DFT results

monoclinic ordered PdNiSi0.5Ge1.5 (space group Pm) | MACE-MPA-0 (machine-learned potential) (remark: without LO-TO splitting) | highest-frequency Γ mode without LO–TO splitting: 338 cm^-1
hexagonal NbWSe4 (space group P-6m2), -3.6% biaxial strain in the (0001) plane, other dimensions held | GFN1-xTB (tight binding) (remark: without LO-TO splitting) | highest-frequency Γ mode without LO–TO splitting: 309 cm^-1